First-principles data

formula, space group, theory, remark, isotropic aggregate V_P [km/s], v_t (polycrystal) [km/s], θ_D from elastic constants [K], observed
AgCo7, Fm-3m, MACE-MPA-0 (machine-learned potential), -, 5.719, 3.103, 452.2, -
Ag3LiSe4Ti, P-43m, SevenNet-l3i5+D3(BJ) (machine-learned potential), -, 2.850, 1.228, 142.4, -
Co2Mn, Fd-3m, SevenNet-0 (machine-learned potential), -, 4.588, 2.143, 311.8, -
Al3Ga5O20Si4, P1, DFT-PBEsol, doubtful: the cell isn't fully relaxed, 7.767, 4.336, 639.1, -
HfTaV, Imma, DFT-PBEsol, -, 3.817, 1.286, 167.6, -
GeSe6SiSn2, R3, DFT (LDA), -, 3.679, 1.748, 204.1, -
La4S2TeSeH4, C2/m, DFT-HSE06, -, 4.962, 2.979, 364.5, -
La3Y3Bi3Te2Se, Cm, DFT-PBEsol, -, 3.758, 2.080, 220.5, -
In4AlP5, Imm2, DFT-PBEsol, -, 5.155, 2.808, 322.0, -
AlGa3N4, Cm, DFT-PBEsol, -, 7.894, 4.500, 666.8, -
In2Al3As3P2, Imm2, DFT-PBEsol, -, 5.322, 2.932, 338.2, -
Ba4Bi3O10Sb, P1, DFT-PBEsol, -, 3.322, 1.811, 229.0, -
BiBr2I4Na2Tl, P1, DFT-PBEsol, -, 2.017, 0.946, 94.10, -
AgCuLa2Mg2P4, Cm, DFT-PBEsol, -, 5.310, 3.014, 363.5, -
Bi6Ca2In3Sr, C2/m, DFT-r2SCAN, -, 2.698, 1.280, 137.8, -
AgPtZr6, Pm-3, MACE-MPA-0 (machine-learned potential), -, 4.389, 1.943, 237.8, -
S3Si2Te, C2, DFT-PBEsol, -, 3.807, 2.276, 257.2, -
BHf2Ru6, Fm-3m, SevenNet-0 (machine-learned potential), -, 5.007, 2.082, 286.4, -
GeIr2Si3, Pm, DFT-PBEsol, -, 5.439, 2.898, 384.6, -
MnMo2Re, F-43m, MACE-MPA-0 (machine-learned potential), not the ground state, 5.638, 2.973, 404.4, -
GeMoSi3W, Cm, DFT-PBEsol, -, 7.226, 4.567, 625.3, -
IrNb2Pt5, I4/mmm, DFT-PBEsol, -, 4.923, 2.514, 338.0, -
AsGaIn2P2, Cm, DFT-PBEsol, -, 4.800, 2.663, 304.7, -
TeZr3, Pm-3n, PET-OMAD-S (machine-learned potential), -, 4.521, 2.400, 288.6, -
AgSSeY, R-3m, DFT-PBEsol, -, 4.103, 1.832, 218.4, -
AlAs2In3PSb, Cm, DFT-PBEsol, -, 4.308, 2.335, 257.0, -
Al6As3P2Sb, Pmm2, DFT-PBEsol, -, 6.029, 3.379, 394.1, -
Cs2Rb2TeHI, Imm2, DFT-PBEsol, -, 2.234, 1.218, 115.9, -
B1 AlN, -, PET-OMAD-S (machine-learned potential), -, 11.55, 7.354, 1190, "AlN (P63mc): longitudinal speed of sound = 10.72 km/s (typical polycrystalline ceramic, density 3.23 g/cm3); AlN (wurtzite, P63mc): transverse speed of sound = 6333 m/s, or 6.333 km/s, Debye temperature = 1150 K"
Ge4Lu2MnNi3, C222, DFT-PBEsol, -, 4.836, 2.558, 343.6, -
RuTa3W2, Cmm2, DFT-PBEsol, -, 4.775, 2.390, 315.5, -
CaMg3, Fm-3m, PET-OMAD-S (machine-learned potential), -, 5.236, 2.893, 326.9, -